Simulation summary

Compound; Case; Method; Remark; Result
α-cristobalite SiO2(101) with 4.9 Cl per nm²; recoil ejection of Si from the surface, kick along the outward normal to the Si atom, which has 4 Si-O bonds to the surface and lies 3.37 Å below the highest atom, 1.63 nm² cell at 0 K, one trajectory after a recoil of 28.59 eV, the departing fragment being the kicked atoms with any ligands that hung on them, less any that have broken away; r2SCAN molecular dynamics; -; "fragment magnetic moment from atomic-sphere integration, t = 3.95 fs 0.00 Bohr magnetons; fragment magnetic moment from atomic-sphere integration, t = 8.39 fs 0.15 Bohr magnetons; fragment magnetic moment from atomic-sphere integration, t = 13.17 fs 0.33 Bohr magnetons; fragment magnetic moment from atomic-sphere integration, t = 17.52 fs 0.28 Bohr magnetons; fragment magnetic moment from atomic-sphere integration, t = 23.6 fs 0.17 Bohr magnetons; fragment magnetic moment from atomic-sphere integration, t = 31.13 fs 0.08 Bohr magnetons"
cubic gallium phosphide; Ga_{P}, charge -1, spin 1/2, about Cs symmetry, nucleus: Ga with 4 Ga at 2.35 to 2.52 Å, part of the defect and with the most spin; HSE; the isotropic part lacks core polarization; "principal value of A(⁶⁹Ga) closest to zero 106 MHz; intermediate-magnitude principal value of the ⁶⁹Ga hyperfine tensor -152 MHz; gallium-69 hyperfine parameter along the principal axis of strongest coupling -152 MHz"